Calculated properties

ZrSSe in C2/m, 2D form, layer number N = 1
functional: DFT-LDA
hole conductivity effective mass (directional harmonic mean): 0.201 m0

ZnCd3Se2Te2 in Cmm2
functional: PET-MAD-S 1.6 (machine-learned potential)
Hill shear modulus: 16.95 GPa
Hill-averaged Young's modulus: 45.10 GPa
ν_H: 0.330
polycrystalline longitudinal sound velocity: 3.458 km s⁻¹
polycrystalline transverse sound velocity: 1.740 km s⁻¹
Debye characteristic temperature from elastic data: 186.4 K

WMoS4, V substituting for Mo in a sheet, under +2% of biaxial strain in its plane, 25% V
functional: PBEsol+U
work function φ: 5.76 eV

LiGa3 in Pm-3m, (111) surface, 4.6 Å film
functional: vdW-DF-cx
work function φ: 3.89 eV

InScSi2O7 in C2, substitutional N impurity at the O site (site 3 of 4), 1 of 21 replaced
functional: GGA-PBEsol
total magnetic moment per cell: 1 μ_B
maximum local spin moment: 0.470 μ_B

alpha-MgH2 in P42/mnm, (001) surface, 15.0 Å film
functional: HSE06@PBE
VBM depth below vacuum: 6.18 eV

CuCl, (110)-cut slab, thickness ≈ 9 Å, F substituted for the outermost Cl
functional: PBE+D3(BJ)
electron affinity: 4.05 eV

MgSiO3 in C2/m, (100) surface plane, 20.8-Å-thick slab
functional: GGA-PBE
mean NN distance: 1.786 angstrom
height difference between the highest and lowest nuclei in the film: 19.73 angstrom
shortest nearest-neighbor distance: 1.629 angstrom

Si6SnGe5 in P31m
functional: PBE0
remark: doubtful: it includes the strain energy of another functional's geometry
alloy formation enthalpy from the P-6m2 parent compounds SiGe and SiSn: 12.18 meV per atom

Ta2O5 in Cmmm, substitutional P impurity at the O site (site 3 of 3), 10% P doping
functional: GGA-PBE
a-axis lattice constant: 3.743 angstrom
lattice parameter b: 14.96 angstrom
unit cell dimension c: 3.855 angstrom
average bond length at the dopant site (2 nearest neighbors): 2.430 angstrom
relative change in mean atomic volume: 8.787 %

AlGa2PAs2 in P3m1
functional: PET-OMAD-S+D3(BJ) (machine-learned potential)
incompressibility: 76 GPa

beta-tin-type InSb in I-4m2, (100) surface plane, 8.7-Å-thick slab
functional: DFT-LDA
remark: doubtful: it includes the strain energy of another functional's geometry
specific surface energy: 0.53 J/m^2

Hg4ZnSeTe4 in R3m, (11-20) surface, 4.5 Å film
functional: r²SCAN
VBM depth below vacuum: 5.29 eV

Ba2ZrTiO6 in P4mm, neutral O vacancy (next to 2 Zr), 40-atom cell, from the pure elements
functional: MACE-MPA-0 (machine-learned potential)
formation enthalpy: 5.68 eV

GaAuLi2 in F-43m, (110) surface plane, 8.7-Å-thick slab
functional: DFT-LDA
electronic DOS in a window of about ±0.2 eV centered on the Fermi energy: 0.259 states/eV per atom

L12 PtNi3 in Pm-3m
functional: MEAM (force field)
mixing energy relative to Ni and Pt in the Fm-3m structure: -112.9 meV per atom